Simulation summary

When Ba2PbAsBi (Cmc21) is calculated with DFT (PBEsol), the ΔHf is -0.76 eV atom⁻¹. When SrAg₂Sn₂ (Pmmn, no. 59) is calculated with DFT (r2SCAN), the ΔHf is -0.36 eV atom⁻¹.